Compound  Space group  System  Functional  Remark  Result
CuPd8Ge2  Immm, no. 71  (001) face, t_film = 5.7 Å  GGA-PBEsol  -  density of states within about 0.2 eV of the Fermi level 0.952 states/eV per atom
Mg3ZnSe4  P-43m  -  SCAN0  -  computed widest gap near the Fermi level 4.169 eV; computed gap between filled and empty levels 4.169 eV
NiRu3  P-6m2, no. 187  (11-20) face, t_film = 5.3 Å  optB86b-vdW  -  magnetic moment 0.17 μB per atom
Fe2Nb2Sc2SiGe3  Cm, no. 8  -  HSE  -  density of states within about 0.4 eV of the Fermi level 0.463 states/eV per atom
silicon monotelluride  R-3m, no. 166  sheet, 1-layer  HSE  -  work function 3.70 eV
TcUC2  Pnma, no. 62  (001) face, t_film = 16.4 Å  optPBE-vdW  -  computed band gap 0.00 eV
ordered WSe0.5Te1.5  Cm, no. 8  As_{Se} center (site 2 of 2), on 1 of 4 sublattice sites  HSE  -  computed widest gap near the Fermi level 0.693 eV; computed gap between filled and empty levels 0.000 eV
WCoGe  P31m  As substituting for Ge (9-fold site), 1 in 9  r²SCAN  -  substitution energy -0.15 eV
Ag2Al2SSe3  C2  -  SCAN0  -  computed widest gap near the Fermi level 3.456 eV; computed gap between filled and empty levels 3.456 eV
tetragonal double perovskite strontium zinc tungstate  -  (100) face, t_film = 5.5 Å  GGA-PBEsol  -  electron affinity 1.99 eV
Ag7Pd5  C2/m, no. 12  (100) face, t_film = 12.9 Å  optPBE-vdW  -  work function 5.07 eV
MoTaS2Se2  -  N_{S} center (next to 2 Mo and 1 Ta) in a sheet, on 1 of 12 sublattice sites  GGA-PBEsol  doubtful: the cell isn't fully relaxed  density of states within about 0.4 eV of the Fermi level 0.540 states/eV per atom